r²SCAN, for the best-conducting or the mean polarisation run on Sr3SnN [Pm-3m] finished: lowest plasmon energy ħω_p (highest-conductivity or averaged polarization) = 1.57 eV
r²SCAN, for the best-conducting or the mean polarisation run on YCuCl [P-3m1] finished: lowest plasmon energy ħω_p (highest-conductivity or averaged polarization) = 2.28 eV
r²SCAN+rVV10, for the best-conducting or the mean polarisation run on Sr8Cu3In4N5 [Immm] finished: lowest plasmon energy ħω_p (highest-conductivity or averaged polarization) = 1.00 eV
PBEsol, for the best-conducting or the mean polarisation run on NbW2Al [P42/mmc], wavelength: 633, thickness: 10 finished: lowest plasmon energy ħω_p (highest-conductivity or averaged polarization) = 20.70 eV
r²SCAN, for the best-conducting or the mean polarisation run on HgTaS2 [Pbcm], wavelength: 1016, thickness: 10 finished: lowest plasmon energy ħω_p (highest-conductivity or averaged polarization) = 2.07 eV
r²SCAN, for the best-conducting or the mean polarisation run on Ir6GeP2 [P-3m1] finished: lowest plasmon energy ħω_p (highest-conductivity or averaged polarization) = 22.94 eV
r²SCAN, for the best-conducting or the mean polarisation run on SnNbS4 [P-3m1] (remark: above a zero of ε1 at 1.08 eV that is too damped to count) finished: lowest plasmon energy ħω_p (highest-conductivity or averaged polarization) = 19.57 eV
PBEsol, for the best-conducting or the mean polarisation run on Li2ZnGa [F-43m], wavelength: 555, thickness: 10 finished: lowest plasmon energy ħω_p (highest-conductivity or averaged polarization) = 2.12 eV